First-principles data

When atomic Cl on the Rh(111) surface (1.8 Cl atoms/nm², most stable site) is calculated with RPBE on rescaled rev-vdW-DF2 geometries (remark: the same calculation in rev-vdW-DF2 missed its lab check on pure metals), the adsorption energy of Cl from gaseous HCl with release of ½ H2(g), negative for exothermic adsorption is -0.80 eV.
When the reaction Si-O + HBr → Si-Br + H-O of one molecule with one Si-O bond in amorphous Hf2Si2O5N2 network (one bond selected for low ETS, r = 1.61 Å, θ(Si–O–Si) = 176°, nearest neighbors of attacked Si: 3 O and 1 N, of leaving O: 2 Si) is calculated with transition-state theory on r2SCAN+rVV10 (remark: not checked against measurements; a learned potential made the glass; other bonds change too; the search is unsure in glasses with a metal; includes the molecule's move from another atom, where it may react more easily; the attacked bond doesn't fully break; no tunnelling or back reaction), the log10 of the rate constant in s⁻¹ from the pre-reaction complex at 400 °C is 8.3 and the log10 of the rate constant in s⁻¹ from the pre-reaction complex at 900 °C is 10.2.
We ran harmonic transition-state theory on r2SCAN+rVV10//rev-vdW-DF2 on the elementary step AlH(CH3)2* → Al(CH3)2* + H* on Al3Sc(111) (Al/Sc termination, Br precoverage 8.6 nm⁻²) (1.16 nm² surface supercell) (remark: the same calculation in rev-vdW-DF2 missed its lab check on clean surfaces' barriers; the saddle has no imaginary mode on a rigid slab; any barrier to entering the layer is left out) and found that its log10 of the unblocked reaction probability per gas-surface encounter at 300 °C (no blocking by the layer) is 0.0.
When an O atom (neighbours Ga at 1.88 Å (which has 4 O), Zn at 1.93 Å (4 O), Zn at 2.00 Å (4 O), In at 2.39 Å (6 O)) in a-In–Ga–Zn–O with cation ratio In:Ga:Zn = 4:1:1 (sample 7, generated by quenching, no defect introduced, smeared by 1 eV, energy axis anchored to the peak position measured for ZnO) is calculated with LAK with a full core hole on r2SCAN geometries (remark: not checked against measurements; a learned potential made the glass), the σ_peak (O K-edge absorption, 1st of 4 peaks) is 1.03 Mb, the O K-edge XAS intensity at the top of peak 2 of 4 (as a cross section) is 0.95 Mb, the O K-edge XANES peak cross-section (peak 3 of 4) is 0.61 Mb and the maximum cross-section of the 4th of 4 peaks in the O K-edge absorption spectrum is 0.37 Mb.
When Ni(CH2CHCH2)2 adsorbed on the Al-terminated NiAl(100) surface is calculated with optB88-vdW//rev-vdW-DF2 (remark: the same calculation in rev-vdW-DF2 missed its lab check on binding energies), the free energy of adsorption with harmonic vibrational contributions at 200 °C and 10 Pa is -2.34 eV, the free energy of adsorption with harmonic vibrational contributions at 300 °C and 10 Pa is -2.04 eV and the free energy of adsorption with harmonic vibrational contributions at 400 °C and 10 Pa is -1.74 eV.
We ran DD-r2SCAN on the sulfur-calcium pair (S_O–Ca_Hf) in monoclinic HfO2 (global-minimum configuration found for each charge state) (remark: not checked against measurements) and found that its minimum principal component of the elastic dipole tensor for q = 0 (positive = expansive) is 14.1 eV, its intermediate principal elastic dipole component, charge 0 (sign convention: positive = expansive) is 19.5 eV and its largest principal value of the elastic dipole tensor in charge state 0 (positive for lattice expansion) is 32.8 eV.
When the antimony-gallium pair (Sb_Sn–Ga_Sn) in rutile SnO2 in P4_2/mnm, #136 (charge +1, spin 1/2, about Cs symmetry, nucleus: Sb with 6 O at 1.97 to 2.01 Å, part of the defect, 4.88 Å from the atom with the most spin) is calculated with PBEsol on HSE06 geometries (remark: the isotropic part lacks core polarization; in a test radical the isotropic part was over 25% off the all-electron value), the isotropic ¹²¹Sb hyperfine coupling constant is -6.56 MHz and the anisotropic HFCC A_dip(¹²¹Sb) (with A∥ = A_iso + 2A_dip) is 0.13 MHz.
We ran harmonic transition-state theory on optB88-vdW//rev-vdW-DF2 on the surface reaction RuO(OH)(ads) + H(ads) → RuO(ads) + H2O(ads) on Al/Ru-terminated RuAl(110) (remark: the same calculation in rev-vdW-DF2 missed its lab check on barriers; the saddle is only one stage's, and another may be higher; DFT didn't follow the whole path) and found that its common logarithm of the rate constant of the forward reaction in s⁻¹ per site, at 200 °C and unit coverages is -5.0, its common logarithm of the rate constant of the forward reaction in s⁻¹ per site, at 300 °C and unit coverages is -1.7, its common logarithm of the rate constant of the forward reaction in s⁻¹ per site, at 400 °C and unit coverages is 0.7 and its log10 kb (s⁻¹ per site, unit coverages) at 300 °C is 7.8.